Formula; Method; Remark; Reaction threshold energy from thermochemistry at 0 K [eV]
gas-phase electron-impact dissociative ionization e + AsFCl2 → AsFCl⁺ + Cl + 2e; r2SCAN-D4//ωB97X-D3(BJ); not checked against measurements; 12.21
gas-phase dissociative ionization e⁻ + CuEt → Cu + C2H5⁺ + 2 e⁻; r2SCAN-D4//ωB97X-D3(BJ); not checked against measurements; 10.50
the gas-phase dissociative ionization e⁻ + Nb(NtBu)H → NbH⁺ + NtBu + 2 e⁻; CCSD(T)//ωB97X-D3(BJ); "not checked against measurements; a large triples correction"; 12.74
electron-impact dissociative attachment of CFI2 gas forming CFI and I⁻; r2SCAN-D4//ωB97X-D3(BJ); not checked against measurements; -1.37